When Ag(111) (Fm-3m) on an Ag2ZnSnS4(001) (I-42m) substrate is calculated with r2SCAN+rVV10 (remark: this method failed a lab check: work of separation), the work of interfacial separation is 0.876 J/m2.
When P63/mmc Mg(10-11) on Pmmn CuTe(001) is calculated with r2SCAN+rVV10, the work of interfacial separation is 0.826 J/m2, the shortest interatomic distance across the interface is 2.89 angstrom and the ΔΦ (Mg relative to CuTe) is -0.849 eV.
When Cu(110) (Fm-3m) on a BaTe(100) (Fm-3m) substrate, coincidence cell 2 is calculated with r2SCAN+rVV10 (remark: this method failed a lab check: work of separation), the work of interfacial separation is 1.05 J/m2.
We ran r2SCAN+rVV10 on ZnSiAs2(101) (I-42d) on a Ga2O3(100) (C2/m) substrate and found that its work of interfacial separation is 0.387 J/m2, its shortest interatomic distance across the interface is 1.98 angstrom and its potential step due to the interface dipole is -0.150 eV.
We ran r2SCAN+rVV10 on MoTe2(0001) (P63/mmc) on a CrGeTe3(0001) (R-3) substrate and found that its work of interfacial separation is 0.301 J/m2, its shortest interatomic distance across the interface is 3.90 angstrom and its potential step due to the interface dipole is -0.0638 eV.
We ran r2SCAN+rVV10 on BaPd(010) (Cmcm) on a WC(10-10) (P-6m2) substrate and found that its work of interfacial separation is 1.66 J/m2, its shortest interatomic distance across the interface is 2.67 angstrom and its ΔΦ (BaPd relative to WC) is -3.29 eV.
We ran r2SCAN+rVV10 on Ta(110) on AlF3(11−20) (rhombohedral trifluoride structure) (remark: this method failed a lab check: a work of adhesion's change between two substrates) and found that its work of separation (WoS) is 0.740 J/m2, its interfacial work of adhesion (bounded above by 2γ of the metal) is 0.742 J/m2 and its wetting angle θ is 138 degrees.
When Fm-3m Ar(100) on P43212 ZnP2(001) is calculated with r2SCAN+rVV10, the work of interfacial separation is 0.152 J/m2, the shortest interatomic distance across the interface is 3.18 angstrom and the potential step due to the interface dipole is -0.337 eV.